DFT results

Crystal	Space group	Case	Functional	Unrelaxed formation energy [eV]
Nb₅Cu₄Si₄	I4/m	neutral vacant Nb site, site 2a at 0 0 0, Nb-rich	r2SCAN meta-GGA	4.07
lithium hexafluororhodate(IV)	P4₂/mnm	neutral vacant Rh site, Rh-rich	r2SCAN meta-GGA	12.57
CoPt₅	Cmmm	neutral vacant Pt site, site 2c at 0.5 0 0.5, Pt-rich	r2SCAN meta-GGA	1.54
chalcopyrite copper gallium diselenide	I4̄2d	neutral vacant Ga site, Ga-rich	r2SCAN meta-GGA	2.88